{"compound": "Zr2CoPtCu2In2", "space_group": "No. 115", "system": "lattice fixed to that of Zr2CoPtCu2Al2", "method": "DFT (r2SCAN)", "density of states within about 0.2 eV of the Fermi level [states/eV per atom]": 0.595, "shear modulus (Hill average) [GPa]": 63.49, "Young's modulus (Hill average) [GPa]": 173.8, "elastic constant C11 [GPa]": 327.7, "elastic constant C12 [GPa]": 128.0, "elastic constant C13 [GPa]": 202.0}
{"compound": "Ag2CuPbSe4", "space_group": "No. 82", "method": "DFT (r2SCAN)", "density [g/cm³]": 6.361, "mean distance to the nearest neighbour [Å]": 2.477, "lattice constant a [Å]": 5.980, "lattice constant c [Å]": 11.71, "mean distance from the Pb site to its 4 nearest neighbours [Å]": 2.705}
{"compound": "Bi4S2SeTe3", "space_group": "Imm2", "method": "DFT (PBEsol)", "density of states within about 0.2 eV of the Fermi level [states/eV per atom]": 0.425}
{"compound": "Sn2HfF8", "space_group": "No. 12", "system": "(001) biaxial strain, ε = +1.5%", "method": "DFT (LDA)", "calculated smallest direct gap [eV]": 4.021}
{"compound": "PdCu2Te6", "space_group": "No. 162", "method": "DFT (r2SCAN)", "volume [Å³/atom]": 24.1}
{"compound": "Pd4CoNi4", "space_group": "No. 139", "method": "SevenNet-0 (machine-learned potential)", "remark": "without LO-TO splitting", "highest zone-center phonon frequency [cm-1]": 223}
{"compound": "In3GaSb4", "space_group": "No. 121", "system": "under uniaxial strain of -1% in the [110] direction", "method": "MS1", "energy relative to the unstrained cell [meV/atom]": 0.887, "uniaxial stress, positive in tension [GPa]": -0.646}
{"compound": "Ag2ZnSnS3Te", "space_group": "No. 8", "system": "ordered, space group Cm, 67% unlike pairs", "method": "DFT (r2SCAN)", "energy relative to the Cm order with 100% unlike pairs [meV/atom]": 23.67}